Benchmark for glaucochroite (CaMnSiO4)

Density
- calculated, r2SCAN+U: 3.47 g/cm³
- calculated, HSE06: 3.46 g/cm³
- calculated, r2SCAN: 3.48 g/cm³
- experiment: 3.4 g/cm³ (glaucochroite, orthorhombic)
- experiment: 3.48 g/cm³ (glaucochroite)